gaseous Ti(tBu)(OMe)3⁻, doublet, anion of: (tert-butyl)trimethoxotitanium
functional: ωB97X-D3(BJ)
largest ∠O–Ti–O: 122 °